Within r2SCAN+rVV10 with HSE06 band edges, a Ta2C(01-11) (P-3m1)/As2SO6(001) (P21212) stack (remark: this method failed a lab check: a barrier's change between two metals on one substrate) is found to have an n-type Schottky barrier height of 3.05 eV and a p-type Schottky barrier height of 2.67 eV.